Calculations on Zr$_2$CrB$_2$ (zirconium chromium boride) in P4/mbm (spins ferromagnetic) with GGA-PBE yield a unit-cell parameter a of 6.208 Å, a c-axis lattice parameter of 3.409 Å, a ρ$_{calc}$ of 6.473 g/cm3 and a mean nearest-neighbour distance of 2.243 Å.